First-principles data

compound; symmetry; case; method; remark; dislocation binding energy for a Fermi level 0.64 eV above the valence band maximum, positive if attractive [eV]; dislocation binding energy for a Fermi level 2.23 eV above the valence band maximum, positive if attractive [eV]
SiC; No. 216; interstitial Si at the Si core of the 90° Shockley partial, Burgers vector 1/6⟨112⟩, line along ⟨110⟩, glide plane (111), core structure: glide set, with the double-period reconstruction, one defect per 12.3 Å of line; HSE06 on r2SCAN geometries; "the same calculation in r2SCAN missed its lab check in Si; the core shifts or is rebuilt, so it depends on the defects' spacing; an electronic state is unsure"; 2.79; 4.26